At the DFT (LDA) level, Mg,O-codoped wurtzite GaN with 2.08% of the cation sites occupied by Mg and 2.08% of the anion sites by O (stress-free, Ga47MgN47O SQS supercell, one configuration) (remark: not checked against measurements) shows a c-axis longitudinal speed of sound under open-circuit conditions of 8.09 km/s. According to r²SCAN+rVV10 on rescaled rev-vdW-DF2 geometries, the (112) slab of tetragonal WSi2 with one S atom substituted at the W site 1.2 Å below its Si-terminated surface (S displaced from the lattice site after relaxation) (remark: the same calculation in rev-vdW-DF2 missed its lab check on pure metals; metastable, as the impurity lies over 1 eV lower away from the site) has a formation energy of substitutional S on the W site relative to H2S(g) − H2(g) and W(s) of 2.60 eV and an energy of the impurity at this site relative to the same kind of site 5.1 Å deep (negative means more stable here) of -2.14 eV. According to DFT-r2SCAN, a Ga atom (bonded to 4 O; 3.89 Å from the defect) at an O vacancy (charge 0; the missing O was bonded to 1 In, 1 Ga and 1 Zn; nearest metals In at 1.9 Å, Zn at 2.0 Å, Ga at 2.0 Å, Zn at 3.2 Å and Zn at 3.3 Å) in amorphous In-Ga-Zn-O (In:Ga:Zn = 1:1:4) (remark: such values missed their lab check; a learned potential made the glass; it may ionize in a larger cell) has a ⁷¹Ga C_Q of 12.9 MHz and an asymmetry parameter of the nuclear quadrupole interaction of 0.83. According to r²SCAN+rVV10//rev-vdW-DF2, Ni(tmeda)Cl2 adsorbed on Ni-terminated δ-Ni2Si(100) (axes b < a < c) (tmeda: tetramethylethylenediamine) (remark: the same calculation in rev-vdW-DF2 missed its lab check on binding energies; may be bound too weakly, as this method favours another spin) has a harmonic free energy of adsorption at 10 Pa and 200 °C of -0.92 eV, a harmonic free energy of adsorption at 10 Pa and 300 °C of -0.65 eV and a harmonic free energy of adsorption at 10 Pa and 400 °C of -0.37 eV. At the RPBE level, a single Ru adatom on one layer of pseudomorphic Ta on W(110) (remark: not checked against measurements; the added element's arrangement is assumed) shows an adatom migration barrier for hopping in the most favourable direction of 0.697 eV. According to DFT-PBEsol, the Σ37 (750)[001] symmetric tilt grain boundary in bcc Ta (remark: not checked against measurements) has a work of separation of 4.31 J/m². At the B2GP-PLYP-D3(BJ)//ωB97X-D3(BJ) level, the gas-phase ion-pair formation e⁻ + CF3CH=CF2 → CF2CHCF2⁺ + F⁻ + e⁻ (parent molecule: 1,1,3,3,3-pentafluoropropene) (remark: not checked against measurements) shows a 0 K thermochemical limit for the reaction of 8.98 eV. At the HISS level, an As dangling bond (backed by one Al, one Ga and one In) with added H near the interface of Al2O3 on As-terminated In0.5Ga0.5As(001) (0.8 Å into the In0.5Ga0.5As from interface 2, the lower As-terminated (001) face of In0.5Ga0.5As against Al2O3) (remark: one site in one model; the carrier is trapped on other atoms nearby; a lower structure may be missing; not checked against measurements) shows a binding energy with respect to atomic H (positive = exothermic binding), q = 0 → 0 of 2.74 eV. According to B2GP-PLYP-D3(BJ)//ωB97X-D3(BJ), e + SiF(NH3) → NH3 + SiF+ + 2e (dissociative ionization, gas phase) (remark: not checked against measurements) has a 0 K thermochemical limit for the reaction of 8.08 eV. At the r²SCAN+rVV10 level, the reaction AlCl* + 2 F* → Al vacancy + AlF2Cl(g) at a top Al atom (originally bonded to 5 F) on 5-coordinate surface site on α-AlF3(01-12) (cell area 1.92 nm²) (remark: not checked against measurements; a state may be metastable) shows an energy required for desorption of the etch product of 4.91 eV. At the B2GP-PLYP-D3(BJ)//ωB97X-D3(BJ) level, the gas-phase dissociative ionization e⁻ + MoCp2Br → MoCp2 + Br⁺ + 2 e⁻ (remark: not checked against measurements) shows a 0 K thermochemical limit for the reaction of 14.82 eV. According to ωB97M-V//ωB97X-D3(BJ), the gas-phase dissociative electron attachment e⁻ + Ge(OMe) → Ge⁻ + OCH3 (remark: not checked against measurements) has a 0 K thermochemical limit for the reaction of 2.46 eV.